## TaMoSe2Te2 (space group P3m1), -0.8% biaxial strain in the (0001) plane
r²SCAN+rVV10 results
unit-cell parameter a: 3.468 angstrom
cell parameter along the c axis: 13.64 angstrom
mass density: 8.068 g/cm3
average nearest-neighbor distance: 2.624 angstrom
distance from molybdenum to the closest atom in its first coordination shell: 2.554 angstrom
distance from Mo to its farthest first-shell neighbor: 2.717 angstrom

## YScIn₂N₄ (space group C2/m), biaxially strained by +1.2% in the (001) plane
r2SCAN meta-GGA results
unit-cell parameter a: 10.89 angstrom
b lattice parameter: 3.377 angstrom
cell parameter along the c axis: 5.757 angstrom
mass density: 6.701 g/cm3
average nearest-neighbor distance: 2.286 angstrom
distance from indium to the closest atom in its first coordination shell: 2.272 angstrom

## SnS₂ (tin(IV) sulfide) (space group R3̄m)
r²SCAN+D3(BJ) results
unit-cell parameter a: 3.659 angstrom
cell parameter along the c axis: 53.60 angstrom
mass density: 4.396 g/cm3
average nearest-neighbor distance: 2.569 angstrom
distance from tin to the closest atom in its first coordination shell: 2.569 angstrom
distance from Sn to its farthest first-shell neighbor: 2.569 angstrom
expt.: a = 3.647, c = 53.118 Å (18R); SnS2 (P-3m1): density = 4.6 g/cm³

## LaBiAl2O6 (space group R3)
HSE06 hybrid DFT results
unit-cell parameter a: 5.360 angstrom
cell parameter along the c axis: 13.13 angstrom
mass density: 7.592 g/cm3
average nearest-neighbor distance: 1.992 angstrom

## Nb₂WMo₄ (space group R3m)
r2SCAN meta-GGA results
unit-cell parameter a: 4.510 angstrom
cell parameter along the c axis: 19.37 angstrom
mass density: 11.00 g/cm3
average nearest-neighbor distance: 2.743 angstrom

## SnGeSi₄ (space group P3m1)
r2SCAN meta-GGA results
unit-cell parameter a: 4.001 angstrom
cell parameter along the c axis: 19.72 angstrom
mass density: 3.690 g/cm3
average nearest-neighbor distance: 2.410 angstrom
distance from silicon to the closest atom in its first coordination shell: 2.344 angstrom
distance from Si to its farthest first-shell neighbor: 2.599 angstrom

## Al₂In₂N₂PAs (space group Pmm2), biaxially strained by +1% in the (100) plane
r2SCAN meta-GGA results
unit-cell parameter a: 3.795 angstrom
b lattice parameter: 7.168 angstrom
cell parameter along the c axis: 5.285 angstrom
mass density: 4.822 g/cm3
average nearest-neighbor distance: 2.153 angstrom
distance from aluminum to the closest atom in its first coordination shell: 1.995 angstrom

## Nb₂MoRu (space group Fm3̄m)
r2SCAN meta-GGA results
unit-cell parameter a: 6.373 angstrom
mass density: 9.823 g/cm3
average nearest-neighbor distance: 2.760 angstrom

## YScAl₂N₄ (space group R3m)
r2SCAN meta-GGA results
unit-cell parameter a: 3.109 angstrom
cell parameter along the c axis: 30.44 angstrom
mass density: 4.769 g/cm3
average nearest-neighbor distance: 2.170 angstrom
distance from aluminum to the closest atom in its first coordination shell: 2.107 angstrom
distance from Al to its farthest first-shell neighbor: 2.137 angstrom

## WOBr₃ (tungsten(V) oxytribromide) (space group C2/m), ε_[100] = +2%, uniaxial
r²SCAN+rVV10 results
unit-cell parameter a: 13.34 angstrom
b lattice parameter: 3.758 angstrom
cell parameter along the c axis: 11.35 angstrom
mass density: 5.804 g/cm3
average nearest-neighbor distance: 2.245 angstrom
distance from bromine to the closest atom in its first coordination shell: 2.419 angstrom
expt.: unstrained WOBr3 (phase not stated): density = 5.87 g/cm³

## ScInN2 (space group P-4m2), +1.5% uniaxial strain along [001]
r2SCAN meta-GGA results
unit-cell parameter a: 3.494 angstrom
cell parameter along the c axis: 4.954 angstrom
mass density: 5.155 g/cm3
average nearest-neighbor distance: 2.125 angstrom
distance from nitrogen to the closest atom in its first coordination shell: 2.108 angstrom
distance from N to its farthest first-shell neighbor: 2.177 angstrom

## KTaO₃ (potassium tantalum oxide) (space group Pm3̄m)
r2SCAN meta-GGA results
unit-cell parameter a: 3.990 angstrom
mass density: 7.006 g/cm3
average nearest-neighbor distance: 2.160 angstrom
distance from oxygen to the closest atom in its first coordination shell: 1.995 angstrom
distance from O to its farthest first-shell neighbor: 1.995 angstrom
expt.: a = 3.989 Å (single crystal), density = 7.015 g/cm³ (cubic, single crystal)